- Rb4PtZnO2 (C2/m): r2SCAN+rVV10 magnetic moment per atom 0.00 μB per atom
- Y3ZnC (Cmcm): r²SCAN magnetic moment per atom 0.16 μB per atom
- KCuOF2 (P4/mmm): r²SCAN magnetic moment per atom 0.27 μB per atom
- AcTeSe (P4/nmm): r2SCAN+rVV10 magnetic moment per atom 0.00 μB per atom
- VMnGe (F-43m): r²SCAN magnetic moment per atom 0.45 μB per atom
- Cs2TlBeI5 (I4/mcm): r2SCAN+rVV10 magnetic moment per atom 0.00 μB per atom
- ordered Mg0.75Zn0.25O (Cmmm): r²SCAN magnetic moment per atom 0.00 μB per atom
- ZnV2O6 (P-1): r²SCAN magnetic moment per atom 0.00 μB per atom
- ZrWRe2 (Fm-3m): r²SCAN magnetic moment per atom 0.00 μB per atom
- LuThRh6 (Fm-3m): GGA-PBEsol magnetic moment per atom 0.00 μB per atom
- PrRhAl4Si2 (P4/mmm): r2SCAN+rVV10 (remark: 4f moments left out) magnetic moment per atom 0.00 μB per atom
- Ca2LaH2F5 (Imm2): r²SCAN magnetic moment per atom 0.00 μB per atom
- RbAc2CuSe4 (Cmcm): r²SCAN magnetic moment per atom 0.00 μB per atom
- ScI2Cl (C2/m): r2SCAN+rVV10 magnetic moment per atom 0.00 μB per atom
- NaCl-type SnSb: GGA-PBE magnetic moment per atom 0.00 μB per atom
- Sr2CuBeSi2 (P-6m2): r²SCAN magnetic moment per atom 0.00 μB per atom
- Ba2Mg3MnSb4 (P3m1): r2SCAN+rVV10 magnetic moment per atom 0.00 μB per atom
- PaPt3 (Pm-3m): r²SCAN magnetic moment per atom 0.25 μB per atom
- LiMgIn (Pnma): r²SCAN magnetic moment per atom 0.00 μB per atom
- ordered MnSe0.5S0.5 (R-3m): r2SCAN+rVV10 magnetic moment per atom 0.00 μB per atom
- Tl2ScSe2 (R-3m): GGA-PBE magnetic moment per atom 0.00 μB per atom
- BaPd8P (Fm-3m): r²SCAN (remark: the magnetic order is undecided) magnetic moment per atom 0.05 μB per atom
- Lu2Cu2Se3S (P21/m): r2SCAN+D4 magnetic moment per atom 0.00 μB per atom
- RhAsS (P213): r2SCANh magnetic moment per atom 0.00 μB per atom
- SrGa2Se4 (Cccm): r²SCAN magnetic moment per atom 0.00 μB per atom
- BaGe2Se5 (Fd-3m): r2SCAN+rVV10 magnetic moment per atom 0.00 μB per atom
- pyrite-type CuSe2: r²SCAN magnetic moment per atom 0.00 μB per atom
- PrBi (Fm-3m): r2SCAN+rVV10 (remark: 4f moments left out) magnetic moment per atom 0.00 μB per atom
- Pb2SnCl6 (P-62m): vdW-DF-cx magnetic moment per atom 0.00 μB per atom
- SnI2Cl6 (I4/m): rev-vdW-DF2 magnetic moment per atom 0.00 μB per atom
- PbMgSi2Se6 (Fdd2): r2SCAN+rVV10 magnetic moment per atom 0.00 μB per atom
- Cu2ZnTiTe4 (Pmn21): r²SCAN magnetic moment per atom 0.00 μB per atom